Computed values

crystal; symmetry; method; E_form [eV/atom]
SrPbAl4O8; Pmn21; r2SCAN meta-GGA; -3.00
magnesium tin antimonide MgSn3Sb4; Pm-3m; r2SCAN meta-GGA; -0.02
CsAu4Ga4 intermetallic; I4/m; r2SCAN meta-GGA; -0.32
hafnium tantalum oxide HfTa3O6; R-3; r2SCAN meta-GGA; -2.90